Simulation summary

With PET-OMat-S (machine-learned potential), we obtain for TaPt2Ag (P4/mmm) a bulk elastic modulus of 187 GPa. Calculations on Mo₂BGe (No. 194) with DFT-PBEsol yield a bulk elastic modulus of 225 GPa. Calculations on ordered Ta₀.₅Nb₀.₅W (No. 6) with PET-OMAD-S (machine-learned potential) yield a bulk elastic modulus of 223 GPa. With PET-OMat-S (machine-learned potential), we obtain for CoPS (Pmn21) a bulk elastic modulus of 145 GPa. Calculations on Pb₄CaS₅ (No. 71) with DFT-PBEsol yield a bulk elastic modulus of 60 GPa. With PET-MAD-S 1.6 (machine-learned potential), we obtain for NbTl₂NaSe₄ (No. 121) a bulk elastic modulus of 20 GPa. Calculations on V₄ZrHf₃Ge₄ (No. 107) with DFT-PBEsol yield a bulk elastic modulus of 167 GPa. With DFT-PBEsol, we obtain for Mo₂TaTi (No. 225) a bulk elastic modulus of 215 GPa.